We ran r²SCAN molecular dynamics on a primary N recoil in silicon nitride (Si3N4) (β-Si3N4 structure, on a threefold axis, bonded to 3 Si, 182-atom cell at 0 K, kicked along [-0.17 -0.01 0.19 -1], 70° from pointing at a bonded neighbour, on a line that passes 1.2 Å from the N atom 3.8 Å ahead, one trajectory after a recoil of 15.7 eV) and found that its distance between the recoiling atom and its original site 26.3 fs into the recoil is 2.02 Å, its distance between the recoiling atom and its original site 38.69 fs into the recoil is 1.99 Å, its distance between the recoiling atom and its original site 59.15 fs into the recoil is 2.00 Å, its distance between the recoiling atom and its original site 87.85 fs into the recoil is 2.12 Å, its distance between the recoiling atom and its original site 129.96 fs into the recoil is 2.43 Å and its distance between the recoiling atom and its original site 196.62 fs into the recoil is 2.79 Å.